Calculated properties

Calculations on LaTa3O9 (C2/m) (-1% uniaxial strain along [010]) with PBE0@PBE yield a calculated smallest direct gap of 5.041 eV.

Calculations on ferroelectric LiTaO3 (R3c) (+2.25% biaxial strain in the (0001) plane, other dimensions held) with r2SCAN0 yield a calculated smallest direct gap of 6.231 eV. In the lab, unstrained LiTaO3 (R3c) shows a smallest direct gap of 4.9 eV (298 K).

Calculations on ordered Sn0.5Si0.5O2 (F-43m) with LDA yield a calculated smallest direct gap of 2.862 eV.

Calculations on ordered ZnS0.5Te0.5 (P-4m2) (-2.25% biaxial strain in the (110) plane, other dimensions held) with rev-vdW-DF2 yield a calculated smallest direct gap of 0.817 eV.

With r²SCAN, we obtain for beta-SiBr4 (at 0.5 GPa) a calculated smallest direct gap of 4.588 eV.

Calculations on ordered Mg0.75Zn0.25O (Cmmm) with HSE06 yield a calculated smallest direct gap of 5.003 eV.

Calculations on pyrite-type ZnSe2 (Pa-3) (-3% uniaxial strain along [110]) with HSE06@PBE yield a calculated smallest direct gap of 1.629 eV.

Calculations on ordered Cs0.5K0.5F (P4/mmm) with mBJ yield a calculated smallest direct gap of 8.354 eV.

Calculations on BaSrZr2O6 (Fm-3m) with HSE03 yield a calculated smallest direct gap of 4.518 eV.

Calculations on Ga3P2As (P3m1) (on the lattice of Al3P2As) with HSE06@PBE yield a calculated smallest direct gap of 1.989 eV.

With vdW-DF2, we obtain for TiPBr (P-6m2) (+1.5% biaxial strain in the (0001) plane) (remark: doubtful: the gap is so narrow that the bands may be crossed or inverted) a calculated smallest direct gap of 0.180 eV.

Calculations on InAlO3 (I4/mcm) with vdW-DF yield a calculated smallest direct gap of 0.837 eV.